First-principles data

krypton in R3̄m, at 8 GPa by MS0 (remark: doubtful: it includes the strain energy of another functional's geometry) → enthalpy relative to the fcc phase -0.12 meV per atom
xenon in Im3̄m, at 4 GPa by optB88-vdW → enthalpy relative to the fcc phase 25.17 meV per atom